Computed values

When F on Se's site in Ga2TeSe4 in I4/m is calculated with r2SCAN+rVV10 with HSE06 band edges, the ε(-/+) − Ev is 1.18 eV and the Ec − ε(-/+) is 1.02 eV.